DFT results

According to RPBE//rev-vdW-DF2, the reaction RuCl4* → RuCl3* + Cl* on Ru(0001) precovered with 4.9 C2H5 per nm² (1.02 nm² cell) (remark: the layer has a lower arrangement that the search missed; the barrier may be too high, as the path starts above the reactants' lowest state; the layer rearranges into a higher form than its reference, and a lower one may exist; the search may have missed a lower arrangement of the layer) has a change in transition-state energy from the clean surface, with both energies relative to the gas of 3.35 eV.